[r²SCAN] tetragonal Ga₂SbP in #115: calculated density = 4.993 g/cc, avg. NN distance rNN = 2.467 angstrom, average bond length from P to its 4 closest atoms = 2.424 angstrom, average bond length from Sb to its 4 closest atoms = 2.599 angstrom
[r²SCAN] orthorhombic titanium orthosilicate (TiSiO₄) in #30: calculated density = 4.367 g/cc, avg. NN distance rNN = 1.774 angstrom, unit-cell edge length a = 4.716 angstrom, unit-cell edge length b = 4.366 angstrom, unit-cell parameter c = 5.169 angstrom, mean Ti-site bond distance (CN = 6) = 1.957 angstrom
[r²SCAN] tetragonal La₅NaS₈ in #82: calculated density = 4.821 g/cc, avg. NN distance rNN = 2.906 angstrom, unit-cell edge length a = 8.757 angstrom, unit-cell parameter c = 8.750 angstrom, mean Na-site bond distance (CN = 4) = 2.952 angstrom
[r²SCAN] cubic TiIrRhCd in #216: calculated density = 12.30 g/cc, avg. NN distance rNN = 2.713 angstrom, unit-cell edge length a = 6.265 angstrom, mean Cd-site bond distance (CN = 12) = 2.853 angstrom
[HSE] orthorhombic zinc gallate (ZnGa₂O₄) in #63: calculated density = 6.737 g/cc, avg. NN distance rNN = 1.973 angstrom, unit-cell edge length a = 2.876 angstrom, unit-cell edge length b = 9.521 angstrom, unit-cell parameter c = 9.681 angstrom, mean Ga-site bond distance (CN = 6) = 1.997 angstrom; vs experiment: ZnGa2O4 (Fd-3m): density = 6.15 g/cm³
[r²SCAN] orthorhombic strontium indate (SrIn₂O₄) in #40: calculated density = 5.161 g/cc, avg. NN distance rNN = 2.094 angstrom, unit-cell edge length a = 8.930 angstrom, unit-cell edge length b = 9.369 angstrom, unit-cell parameter c = 5.865 angstrom, mean In-site bond distance (CN = 4) = 2.054 angstrom
[HSE] hexagonal Ca₂SrCl₆ in #189: calculated density = 2.918 g/cc, avg. NN distance rNN = 2.887 angstrom, unit-cell edge length a = 7.466 angstrom, unit-cell parameter c = 4.485 angstrom, average Cl-site bond length (first coordination sphere) = 3.278 angstrom
[r²SCAN] trigonal Sn₅Ge₄C₃ in #156: calculated density = 6.329 g/cc, avg. NN distance rNN = 2.320 angstrom, unit-cell edge length a = 3.268 angstrom, unit-cell parameter c = 26.10 angstrom, mean C-site bond distance (CN = 4) = 2.060 angstrom
[r2SCAN+rVV10] rhombohedral BaBi₂O₄ in #166: calculated density = 8.334 g/cc, avg. NN distance rNN = 2.445 angstrom, unit-cell edge length a = 3.708 angstrom, unit-cell parameter c = 31.09 angstrom, average O-site bond length (first coordination sphere) = 2.538 angstrom
[r²SCAN] monoclinic KZrAsO₅ in #15: calculated density = 4.060 g/cc, avg. NN distance rNN = 1.873 angstrom, unit-cell edge length a = 7.173 angstrom, unit-cell edge length b = 9.436 angstrom, unit-cell parameter c = 7.625 angstrom, β (conventional cell) = 115.3 degrees
[r²SCAN] rhombohedral ZnPb₃Te₄ in #160: calculated density = 6.041 g/cc, avg. NN distance rNN = 2.907 angstrom, unit-cell edge length a = 4.401 angstrom, unit-cell parameter c = 58.87 angstrom, mean Pb-site bond distance (CN = 4) = 3.202 angstrom
[r²SCAN] tetragonal Ba₂Al₇Sn in #115: calculated density = 3.932 g/cc, avg. NN distance rNN = 2.891 angstrom, unit-cell edge length a = 4.688 angstrom, unit-cell parameter c = 11.19 angstrom, mean Sn-site bond distance (CN = 4) = 2.784 angstrom